r²SCAN+U+rVV10 gives CrSi2O5 (space group C2/m) a net magnetic moment of 0.0 μB per atom.
r²SCAN+rVV10 gives Si2CO6 (space group I41/a) a density of 2.29 g/cm³, an energy above competing phases of 20 meV/atom and a cohesive energy of 6.30 eV/atom.
r2SCAN meta-GGA predicts that Hf4PtSi5 (space group P-1) has a density of 10.63 g/cm³, an energy above competing phases of 69 meV/atom, a cohesive energy of 6.24 eV/atom and a states at Fermi level of 0.33 per eV per atom.
r2SCAN meta-GGA gives Cd2Sc2O5 (space group No. 12) a density of 5.58 g/cm³ and an energy above competing phases of 40 meV/atom.
the learned potential PET-MAD, at its own relaxed structure and not DFT's predicts that Ti3AlP4 (space group No. 119) has a volume in a learned potential, at its own relaxed structure of 15.69 Å³ per atom, a formation energy in a learned potential, at its own relaxed structures of -0.840 eV per atom and an energy above rivals in a learned potential, at its own relaxed structures of 332 meV per atom.
HSE06 hybrid DFT predicts that Bi2O3 (space group No. 164) has a computed least direct gap of 2.43 eV. In experiments on Bi2O3 (β, tetragonal, P-421c), the band gap is 2.58 eV.
r²SCAN+rVV10 gives IrSi2O6 (space group No. 2) a largest atomic moment of 0.36 μB, a magnetisation of 0.00 T and a lead of parallel spins over the best other order of -5 meV per magnetic atom.
r2SCAN meta-GGA predicts that CoTi2WN5 (space group C2/m) has a volume of 10 Å³ per atom.